{"formula": "Mg2 O8 Pd3", "sg": "P63mc", "xc": "r²SCAN+rVV10", "remark": "doubtful: the k-points may have missed a band edge, or a crossing of bands", "hole mass (harmonic mean over directions) [m_e]": 4.057}
{"formula": "ordered ScIn0.5Ga0.5Se3", "sg": "R3", "xc": "MS2", "hole mass (harmonic mean over directions) [m_e]": 1.354}